Computed values

1. clean (110) facet of Mo, reaction MoOF4 → MoOF3* + F* at a full inhibitor layer of (dimethylamino)trimethylsilane (bound by SiMe3(NMe2) → SiC5H14N* + ½ H2; 2.0 per nm²), less one molecule per cell,, at a gas pressure of 10 Pa, in a 1.54 nm² simulation cell: transition-state theory on rev-vdW-DF2//r2SCAN+rVV10 (remark: not checked against measurements; an upper limit; with estimated vibrations) log10 of the reaction probability per surface collision at 400 °C 0.0